Simulation summary

According to HSE06 on r2SCAN geometries, an O atom (bonded to 2 In, 1 Ga and 1 Zn; 3.02 Å from the defect) at an O vacancy (charge 0; the missing O was bonded to 1 In, 1 Ga and 1 Zn; nearest metals Zn at 1.6 Å, Ga at 1.9 Å, In at 1.9 Å, Ga at 2.6 Å and Ga at 3.0 Å) in amorphous InGaZnO4 (remark: such values missed their lab check; a learned potential made the glass) has a ¹⁷O quadrupolar coupling constant C_Q of -2.23 MHz.